{"compound": "hydroxylated α-cristobalite SiO2(101) with 4.9 single silanols per nm²", "system": "reaction O-AlMe2* + O3 → O-AlMe(OOOMe)* (oxidant's insertion; following O-H* + AlMe3 → O-AlMe2* + CH4; the grafted Al is bonded to one O and one OH of the surface), cell cross-section 1.63 nm² parallel to the surface", "method": "rev-vdW-DF2//r2SCAN+rVV10", "remark": "not checked against measurements; the surface has already gained unpaired spins", "E_ads of the unreacted molecule (negative = bound) [eV]": -0.64}